Calculated properties

Compound	System	Method	Remark	ΔE_diss(0 K) [eV]
gas-phase dissociation BMe(PH3)⁺ (rearranged) → BMe⁺ + PH3	-	ωB97M-V//ωB97X-D3(BJ)	not checked against measurements; a structure keeps a stray imaginary mode	3.14
the gas-phase dissociation SnCl3(OMe)⁺ → SnCl2(OMe) + Cl⁺	-	ωB97M-V//ωB97X-D3(BJ)	not checked against measurements	6.64
dissociation of CoHCl⁻ into CoCl⁻ and H in the gas phase	-	ωB97M-V//ωB97X-D3(BJ)	not checked against measurements	3.33
the gas-phase dissociation IrH2Cl2⁻ → IrH2Cl + Cl⁻	-	ωB97M-V//ωB97X-D3(BJ)	not checked against measurements	2.81
gas-phase dissociation C2F5CN⁺ (much stretched) → CF3CFCN⁺ + F	parent molecule: pentafluoropropionitrile	ωB97M-V//ωB97X-D3(BJ)	not checked against measurements; DFT may falsely share the charge between the ion's pieces	2.47
the gas-phase dissociation SiH(NH2)⁺ → Si(NH2)⁺ + H	-	ωB97M-V//ωB97X-D3(BJ)	not checked against measurements	1.39
the gas-phase dissociation BH3(NMe3)⁺ → BH2(NMe3)⁺ + H	-	ωB97M-V//ωB97X-D3(BJ)	not checked against measurements	0.69
gas-phase dissociation BH(NEt2)⁺ → BH⁺ + NEt2	-	ωB97M-V//ωB97X-D3(BJ)	not checked against measurements	8.34